First-principles data

LAK on r2SCAN geometries predicts that 4H-SiC (space group P6₃mc) in which N replaces 6.25% of the Si atoms (3.0×10²¹ cm⁻³) (periodically repeated neutral dopants, k site coordinated by 4 C, r2SCAN lattice constants of the pristine host, site symmetry m, no SOC) (remark: not checked against measurements; another form is close in energy, and other methods may prefer it; the valence band edge is ill-defined) has a calculated mean energy of the second-lowest minority-spin impurity band in the gap (above the valence band edge) of 1.89 eV, a calculated bottom of the second-lowest minority-spin impurity band in the gap (above the valence band edge) of 1.40 eV, a calculated top of the second-lowest minority-spin impurity band in the gap (above the valence band edge) of 2.31 eV, a filling of the second-lowest minority-spin impurity band in the gap of 0.0 %, a share on N of the second-lowest minority-spin impurity band in the gap of 40 % and a share on N's neighbors of the second-lowest minority-spin impurity band in the gap of 31 %. LAK on r2SCAN geometries predicts that 4H-SiC (space group P6₃mc) in which In replaces 2.08% of the C atoms (1.0×10²¹ cm⁻³) (charge-neutral periodic doping, hexagonal site bonded to 4 silicon atoms, cell fixed to the undoped r2SCAN lattice, dopant site symmetry 3m, no spin-orbit interaction) (remark: not checked against measurements; another form is close in energy, and other methods may prefer it) has a calculated mean energy of the second-lowest minority-spin impurity band in the gap (above the valence band edge) of 1.88 eV, a calculated bottom of the second-lowest minority-spin impurity band in the gap (above the valence band edge) of 1.78 eV, a calculated top of the second-lowest minority-spin impurity band in the gap (above the valence band edge) of 1.95 eV, a filling of the second-lowest minority-spin impurity band in the gap of 50 %, a share on In of the second-lowest minority-spin impurity band in the gap of 32 % and a share on In's neighbors of the second-lowest minority-spin impurity band in the gap of 27 %. LAK on r2SCAN geometries gives SiC (polytype 3C, space group F-43m, dopant In, C-site dopant occupancy 3.7%, concentration 1.8×10²¹ cm⁻³) (periodic dopants in charge state q = 0, undoped lattice parameters from r2SCAN, w/o SOC) (remark: not checked against measurements) a calculated mean energy of the second-lowest minority-spin impurity band in the gap (above the valence band edge) of 2.18 eV, a calculated bottom of the second-lowest minority-spin impurity band in the gap (above the valence band edge) of 1.90 eV, a calculated top of the second-lowest minority-spin impurity band in the gap (above the valence band edge) of 2.59 eV, a filling of the second-lowest minority-spin impurity band in the gap of 70 %, a share on In of the second-lowest minority-spin impurity band in the gap of 30 % and a share on In's neighbors of the second-lowest minority-spin impurity band in the gap of 26 %. HSE06 on r2SCAN geometries predicts that SiC (polytype 3C, space group F-43m, dopant Al, C-site dopant occupancy 3.7%, concentration 1.8×10²¹ cm⁻³) (periodic dopants in charge state q = 0, undoped lattice parameters from r2SCAN, w/o SOC) (remark: not checked against measurements; the valence band edge is ill-defined) has a calculated mean energy of the second-lowest minority-spin impurity band in the gap (above the valence band edge) of 1.91 eV, a calculated bottom of the second-lowest minority-spin impurity band in the gap (above the valence band edge) of 1.47 eV, a calculated top of the second-lowest minority-spin impurity band in the gap (above the valence band edge) of 2.19 eV, a filling of the second-lowest minority-spin impurity band in the gap of 56 %, a share on Al of the second-lowest minority-spin impurity band in the gap of 20 % and a share on Al's neighbors of the second-lowest minority-spin impurity band in the gap of 32 %. LAK on r2SCAN geometries predicts that GaN (P63mc) with Ge on 1.39% of the N sites (6.1×10²⁰ cm⁻³) (periodic array of neutral dopants, at the undoped r2SCAN lattice, no spin-orbit coupling) (remark: not checked against measurements) has a calculated mean energy of the second-lowest minority-spin impurity band in the gap (above the valence band edge) of 1.24 eV, a calculated bottom of the second-lowest minority-spin impurity band in the gap (above the valence band edge) of 1.17 eV, a calculated top of the second-lowest minority-spin impurity band in the gap (above the valence band edge) of 1.31 eV, a filling of the second-lowest minority-spin impurity band in the gap of 50 %, a share on Ge of the second-lowest minority-spin impurity band in the gap of 31 % and a share on Ge's neighbors of the second-lowest minority-spin impurity band in the gap of 26 %. LAK on r2SCAN geometries predicts that 4H-SiC (space group P6₃mc) in which Ga replaces 6.25% of the C atoms (3.0×10²¹ cm⁻³) (charge-neutral periodic doping, hexagonal site bonded to 4 silicon atoms, cell fixed to the undoped r2SCAN lattice, dopant site symmetry 3m, no spin-orbit interaction) (remark: not checked against measurements; another form is close in energy, and other methods may prefer it; the valence band edge is ill-defined) has a calculated mean energy of the second-lowest minority-spin impurity band in the gap (above the valence band edge) of 1.09 eV, a calculated bottom of the second-lowest minority-spin impurity band in the gap (above the valence band edge) of 0.59 eV, a calculated top of the second-lowest minority-spin impurity band in the gap (above the valence band edge) of 2.68 eV, a filling of the second-lowest minority-spin impurity band in the gap of 83 %, a share on Ga of the second-lowest minority-spin impurity band in the gap of 33 % and a share on Ga's neighbors of the second-lowest minority-spin impurity band in the gap of 28 %. HSE06 on r2SCAN geometries predicts that 4H-SiC (P63mc) with In on 2.78% of the C sites (1.3×10²¹ cm⁻³) (periodic array of neutral dopants, site beside 4 Si (hexagonal), at the undoped r2SCAN lattice, site symmetry 3m, no spin-orbit coupling) (remark: not checked against measurements; another form is close in energy, and other methods may prefer it) has a calculated mean energy of the second-lowest minority-spin impurity band in the gap (above the valence band edge) of 1.81 eV, a calculated bottom of the second-lowest minority-spin impurity band in the gap (above the valence band edge) of 1.48 eV, a calculated top of the second-lowest minority-spin impurity band in the gap (above the valence band edge) of 2.77 eV, a filling of the second-lowest minority-spin impurity band in the gap of 75 %, a share on In of the second-lowest minority-spin impurity band in the gap of 33 % and a share on In's neighbors of the second-lowest minority-spin impurity band in the gap of 29 %.